Computed values

Within PBEsol ΔSCF on r2SCAN+rVV10 geometries, a surface Hf atom (bonded to 5 O, and to 2 O of the adsorbate; 0.9 Å below the adsorbate-free surface's top heavy atom; one of 2 alike) beside reacted O3 (split into O2 (on Hf) and O (on Hf and O)) on pristine (001) facet of m-HfO2 (adsorbate coverage of 0.95 per nm²) (remark: its lab check passed, but had no case like this; the surface is metastable, as it has a lower form; its calibration, in a metal, may not carry over; other products may be lower; less sure for a transition metal in a compound) is found to have a Hf 4f7/2 binding energy (referenced to the vacuum level of the adsorbate-free surface, calibrated to one measured line) of 21.83 eV. Within HSE06 ΔSCF on r2SCAN+rVV10 geometries, a Hf atom (in Cl2H2HfN; bonded to N and 2 Cl, and to 2 O of the surface) of the adsorbed product of the step O-HfCl3* + NH3 → O-HfCl2(NH2)* + HCl (earlier: HfCl4 binds at O-H and loses Cl as HCl) on (101) face of alpha-cristobalite SiO2 carrying 4.9 hydroxyls per square nanometre as single silanols (adsorbate coverage of 0.61 per nm²) (remark: its lab check passed, but had no case like this; its calibration, in a metal, may not carry over; the product may have lower forms; less sure for a transition metal in a compound) is found to have a Hf 4f7/2 binding energy (referenced to the vacuum level of the adsorbate-free surface, calibrated to one measured line) of 22.98 eV.